DFT results

Formula	Symmetry	System	Functional	Result
AuBaSi₃Y	No. 69	-	DFT-r2SCAN	ħω_p 2.76 eV; root mean square (RMS) electron velocity on the Fermi surface 3.68 ×10⁵ m/s; ρλ 26.4 ×10⁻¹⁶ Ω m²; minimum plasma frequency 2.15 eV; highest plasma frequency ωp in any direction 3.41 eV; product of bulk resistivity and mean free path (ρ0λ) along the optimal axis 17.8 ×10⁻¹⁶ Ω m²
Ba₂InPPd₆	No. 166	-	DFT-r2SCAN	5p orbital population per In atom (occupied states) 2.3; centre of gravity of the occupied In 5p states with respect to the Fermi energy -2.28 eV; 3p orbital population per P atom (occupied states) 3.8; centre of gravity of the occupied P 3p states with respect to the Fermi energy -4.02 eV
LaYIr2Ga2	P-3m1	-	DFT-r2SCAN	reflectance at a wavelength of 450 nm 51 %; reflectance at a wavelength of 550 nm 57 %; reflectance at a wavelength of 633 nm 54 %; reflectance at a wavelength of 650 nm 53 %
LiOsSiV	No. 216	-	DFT-r2SCAN	cohesion energy calculated with SO coupling 5.18 eV/atom
CuIrPt₂	No. 65	-	DFT-r2SCAN	shortest Ir–Cu bond length 2.71 Å; smallest platinum–platinum separation d_min 2.71 Å
Ag₂AsNi₂O₆	No. 12	-	r2SCAN+U	fractional change in magnetic moment per fractional change in volume -0.81; incompressibility K 51.3 GPa
Co₂La₂Sn	No. 15	-	DFT-r2SCAN	Fermi-level DOS projected onto La 5d orbitals (per eV per La atom) 0.52; Fermi-level DOS projected onto La 4f orbitals (per eV per La atom) 0.067; Fermi-level DOS projected onto Co 3d orbitals (per eV per Co atom) 0.72; Fermi-level DOS projected onto Sn 5s orbitals (per eV per Sn atom) 0.024; Fermi-level DOS projected onto Sn 5p orbitals (per eV per Sn atom) 0.24
TaV2Mn3	P4/mmm	-	DFT-r2SCAN	ħω_p 2.47 eV; root mean square (RMS) electron velocity on the Fermi surface 2.87 ×10⁵ m/s; ρλ 24.5 ×10⁻¹⁶ Ω m²; minimum plasma frequency 1.26 eV; highest plasma frequency ωp in any direction 2.89 eV; product of bulk resistivity and mean free path (ρ0λ) along the optimal axis 18.0 ×10⁻¹⁶ Ω m²
Ba₂O₆PaRh	No. 225	-	DFT-r2SCAN	frequency of the uppermost O NQR line 1.06 MHz
BaIn₂Sn₂Sr	No. 194	119Sn Mössbauer spectrum	DFT-r2SCAN	tin isomer shift referenced to SnO₂ or CaSnO₃ 2.04 mm/s; Sn quadrupole splitting 0.83 mm/s; electric field gradient Vzz at Sn -10.0 ×10²¹ V/m²; tin electric field gradient (EFG) asymmetry parameter 0.00
HfTiNi2	R-3m	-	DFT-r2SCAN	reflectance at a wavelength of 450 nm 42 %; reflectance at a wavelength of 550 nm 52 %; reflectance at a wavelength of 633 nm 53 %; reflectance at a wavelength of 650 nm 52 %
vacancy-ordered double perovskite CrCs₂I₆	No. 225	-	r2SCAN+U+rVV10	mean atoms-in-molecules (AIM) charge on Cs 0.82 e; mean atoms-in-molecules (AIM) charge on Cr 1.26 e; mean atoms-in-molecules (AIM) charge on I -0.48 e